Q: What does PBEsol on HSE06 geometries give for a substitutional Zn dopant in cubic diamond (carbon) (charge -1, spin 1/2, about C3v symmetry, nucleus: C with 4 C at 1.49 to 1.56 Å, 1.49 Å from the atom with the most spin, mean of 3 alike) (remark: a mean over unlike nuclei or directions)?
A: The isotropic ¹³C hyperfine coupling constant is -10.4 MHz, the dipolar ¹³C hyperfine coupling constant T (A∥ = a_iso + 2T) is 1.57 MHz and the Voronoi spin population of the atom is 0.008 electrons.

Task: estimate the PBEsol on HSE06 geometries result for C on Si's site next to C on Si's site in 3C-SiC in F-43m (3C polytype, charge +1, spin 1/2, about Cs symmetry, nucleus: C with 1 C at 1.67 Å and 3 Si at 1.92 to 1.93 Å, 2.53 Å from the atom with the most spin).
Answer: isotropic ¹³C hyperfine coupling constant 40.8 MHz, dipolar ¹³C hyperfine coupling constant T (A∥ = a_iso + 2T) 5.75 MHz and Voronoi spin population of the atom 0.055 electrons